formula & case & functional & remark & mean length of the bonds involved in the stretch [Å] \\
\hline
H/Si(001)-(2×1) & band of the Si-H stretch of SiH bonded to three Si (one mode per cell) at the reacting site before the step BH3(g) + H* → BH2* + H2(g) (at a surface Ge atom next to Si), 2.4 nm² cell & rev-vdW-DF2 & - & 1.505 \\
hydroxylated (101) face of α-cristobalite SiO₂ with 4.9 OH nm⁻² present as single silanols & band of the symmetric N-C stretch of CH3 bonded to N (mixed with the rock of CH3 bonded to N; one mode per cell) at the reacting site after the step O-H* + SiMe2(NMe2)2 → O-SiMe2(NMe2)* + HNMe2, 1.6 nm² cell & rev-vdW-DF2 & the product may have lower forms & 1.475 \\